Simulation summary

Calculations on interstitial carbon (C_i) in ordered In0.5Al0.5P in P-4m2 with r2SCAN meta-GGA (remark: this charge state isn't settled) yield a Bader charge of the C atom in charge state 0 of -2.15 e.

Calculations on an O atom (bonded to 2 Ga and 1 Zn; to 2 Ga and 2 Zn without the defect; 2.81 Å from the defect) at an O vacancy holding one H (charge +1; as H on metal; the missing O was bonded to 1 Ga and 2 Zn; nearest metals Zn at 1.7 Å, Zn at 2.0 Å, Ga at 2.9 Å, Ga at 3.0 Å and Ga at 3.4 Å) in amorphous GaZnO_x (Ga/Zn = 1/1) with HSE06 on r²SCAN geometries (remark: such values missed their lab check; a learned potential made the glass) yield an oxygen-17 quadrupolar coupling C_Q of -6.27 MHz.